When tetragonal BaRh6Sb4 (I4mm) is calculated with DFT (r2SCAN), the ΔHf is -0.38 eV per atom. When hexagonal CaCuAs (P6_3/mmc) is calculated with r2SCAN+rVV10, the density ρ is 5.05 g/cm^3, the energy above the lowest-energy combination of other phases is -86 meV per atom and the cohesive energy of the solid is 4.08 eV per atom. We ran r2SCAN+rVV10 on monoclinic diamminedichloronickel(II) (Cm) and found that its ΔHf is -0.64 eV per atom. When Ba2CdH6 (I4/mmm) is calculated with hybrid DFT (HSE06), the atomic volume is 14.9 Å^3/atom.